crystal, symmetry, system, method, remark, result
SiO2/Si(001) system with nitrogen incorporation, -, O atom (bonded to 2 Si at 1.64 Å with an angle of 133°; 2.9 Å from the defect's centre; 0.2 Å into the amorphous SiO2 from the interface) at a regular Si-Si bond with added F (charge +1; 1.2 Å into the Si from the interface) in a stack, HSE06 ΔSCF, atoms' shifts narrowly missed their lab check; one small model of the interface, "EB(O 1s, with defect) − EB(O 1s, same atom without defect) 0.81 eV"
"Ru(0001)-p(2×2)-O (θ = 1/4, hcp sites)", -, "O atom (bonded to H and C; donating an H bond to O) of intact adsorbed hexafluoroacetylacetone (enol), surface coverage 0.99 nm⁻²", r²SCAN ΔSCF on r²SCAN+rVV10 geometries, not checked against measurements, "core-level O 1s binding-energy shift (relative to O bonded to H and C in gaseous Hhfac, after adding the adsorbate-free surface's work function) -2.29 eV; initial-state part of the O 1s shift (relative to O bonded to H and C in gaseous Hhfac, after adding the adsorbate-free surface's work function) -0.10 eV; final-state (screening) part of the O 1s shift (relative to O bonded to H and C in gaseous Hhfac, after adding the adsorbate-free surface's work function) -2.19 eV"
amorphous HfO2 on amorphous InGaZn4O7, -, O atom (bonded to 3 Zn at 1.92 to 2.22 Å and 1 Hf at 2.17 Å; 3.3 Å from the defect's centre; 1.2 Å into the amorphous InGaZn4O7 from the interface) at an O vacancy with added 2 H (charge +2; 0.1 Å into the amorphous InGaZn4O7 from the interface) in a stack, PBEsol ΔSCF on HSE06 geometries, atoms' shifts narrowly missed their lab check; one small model of the interface; includes a wider rearrangement of the stack, "O 1s core-electron binding energy shift (ΔCEBE), zeroed at the interior average of the amorphous InGaZn4O7 film without the defect 0.28 eV; O 1s ΔBE (initial-state part, ref. mean BE inside a-InGaZn4O7 without the defect) 0.29 eV; total minus initial-state O 1s BE shift, both measured from the mean line inside the amorphous InGaZn4O7 with the defect absent -0.01 eV"
ordered Hf0.5Zr0.5O2, "Pc, No. 7", "aluminum substitutional on hafnium adjacent to an aluminum substitutional on zirconium, polar orthorhombic phase, Hf and Zr in alternate (001) planes, charge -2, atom: O with 1 Al at 1.88 Å, 1 Zr at 2.03 Å and 1 Hf at 2.15 Å, 1.9 Å from the defect", HSE06 ΔSCF on r²SCAN geometries, such values missed their lab check, O 1s binding energy shift with respect to the corresponding site in the pristine bulk -1.13 eV; O 1s core-level shift with respect to the site-averaged pristine bulk value -0.90 eV
adsorbate-free Rh(111), -, "O atom (in OS; bonded to S) of reacted SOCl2 (split into OS (on Rh) and 2 × Cl (on Rh)), surface coverage 1.01 nm⁻²", PBEsol ΔSCF on r²SCAN+rVV10 geometries, not checked against measurements; other products may be lower, "BE(O 1s) + Φ(adsorbate-free surface) − BE(O 1s, O bonded to S in SOCl2 gas) -3.88 eV"
MgO (magnesium oxide), -, "magnesium vacancy defect adjacent to hydrogen at an interstitial site, charge -1, atom: O with 1 H at 0.99 Å and 5 Mg at 2.16 to 2.23 Å, 1.0 Å from the defect", r²SCAN ΔSCF, such values missed their lab check, "O 1s core-level shift (CLS) referenced to the ideal bulk crystal 1.97 eV; O 1s BE shift due to initial-state effects, relative to the perfect lattice 1.50 eV; final-state contribution to the O 1s core-level shift relative to the perfect crystal 0.47 eV"
low-density a-InGaZnO4 (ρ = 5.53 g/cm³), -, "O atom (of a hydroxyl; neighbours Zn at 2.09 Å (which has 4 O), In at 2.11 Å (5 O), In at 2.27 Å (5 O); H at 0.970 Å; 0.97 Å from the defect) at an O vacancy holding two H (charge +2; as one H on metal and a hydroxyl; the missing O was bonded to 1 In, 1 Ga and 1 Zn; nearest metals Zn at 1.9 Å, In at 2.1 Å, Ga at 2.7 Å, Zn at 3.4 Å and Zn at 3.4 Å)", HSE06 ΔSCF on r²SCAN geometries, "a learned potential made the glass; without the cell's charged background, about 0.2 eV higher per unit of positive charge", O 1s BE shift vs. mean O BE of the defect-free film 1.99 eV
pair of (001) TiN electrodes separated by amorphous HfO2 and amorphous SiO2 (stack enriched in O by 1.7 atoms/nm²), -, O atom (bonded to 2 Hf at 1.97 Å with an angle of 157°; 3.2 Å from the defect's centre; 4.5 Å into the amorphous HfO2 from the electrode's outer plane) at Al on Hf's site (2.4 Å into the amorphous HfO2 from the electrode's outer plane) in a stack, r²SCAN ΔSCF, atoms' shifts narrowly missed their lab check; one small model of the interface; includes a wider rearrangement of the stack; the shift's zero is unsure by a few tenths of an eV, O 1s XPS chemical shift from the mean binding energy 3–5.5 Å from the metal electrode in defect-free amorphous HfO2 -1.14 eV
amorphous InGaZnO_x (In/Ga/Zn molar ratio 1/1/2), -, "O atom (neighbours Ga at 1.89 Å (which has 4 O), Zn at 1.97 Å (4 O), Zn at 2.01 Å (4 O), Zn at 2.04 Å (4 O); 2.21 Å from the defect) at an O vacancy (charge +2; the missing O was bonded to 2 Ga and 1 Zn; nearest metals Ga at 1.7 Å, Zn at 1.9 Å, Ga at 1.9 Å, Zn at 3.3 Å and In at 3.3 Å)", r²SCAN ΔSCF, "not checked against measurements; a learned potential made the glass; the structure isn't a minimum in HSE06; includes a lasting rearrangement of the glass; without the cell's charged background, about 0.2 eV higher per unit of positive charge", O 1s BE shift vs. mean O BE of the defect-free film 0.94 eV
amorphous InGaZnO_x (In/Ga/Zn molar ratio 3/1/1), -, "O atom (of a hydroxyl; neighbours Zn at 2.14 Å (which has 4 O), In at 2.16 Å (6 O), In at 2.22 Å (6 O); H at 1.005 Å; 1.0 Å from the defect) at interstitial H (charge -1; as a hydroxyl; nearest metals Zn at 2.5 Å, Ga at 2.5 Å, Zn at 2.5 Å, In at 2.6 Å and In at 2.8 Å)", LAK ΔSCF on r²SCAN geometries, "a learned potential made the glass; it may ionize in a larger cell; metals trap two of the electrons, and in HSE06 such forms are almost never as stable as charge +1; includes a lasting rearrangement of the glass; without the cell's charged background, about 0.2 eV higher per unit of positive charge", O 1s BE shift vs. mean O BE of the defect-free film 0.82 eV
amorphous In-Ga oxide (In:Ga = 1:1), -, "O atom (neighbours In at 2.08 Å (which has 5 O), In at 2.09 Å (5 O), In at 2.14 Å (6 O); 2.43 Å from the defect) at an O vacancy holding one H (charge +1; as H on metal; the missing O was bonded to 3 In and 1 Ga; nearest metals Ga at 1.9 Å, In at 2.2 Å, In at 2.5 Å, In at 2.8 Å and In at 3.2 Å)", r²SCAN ΔSCF, "not checked against measurements; a learned potential made the glass; without the cell's charged background, about 0.2 eV higher per unit of positive charge", O 1s BE shift vs. mean O BE of the defect-free film -0.32 eV
amorphous InGaZnO_x (In/Ga/Zn molar ratio 4/1/1), -, "O atom (neighbours In at 2.06 Å (which has 6 O), In at 2.07 Å (5 O), In at 2.18 Å (6 O)), defect-free, melt-quenched sample 1", r²SCAN ΔSCF, not checked against measurements; a learned potential made the glass, O 1s BE shift vs. mean O BE of the defect-free film -0.15 eV